Computed values

HSE06 gives tetragonal Al3Fe2Mn [P4/mmm, #123] (remark: doubtful: the run may have ended in a false, metastable or unconverged electronic or spin state) a net magnetization of 0.62 μ_B/atom.
HSE06 gives BaRa3F8 [Pm-3m] a theoretical density of 6.267 g/cc, a mean nearest-neighbour (NN) spacing of 2.726 Å, an a of 6.352 Å, a mean separation ⟨d⟩ between radium and its 8 closest neighbors of 2.763 Å and a mean separation ⟨d⟩ between barium and its 8 closest neighbors of 2.714 Å.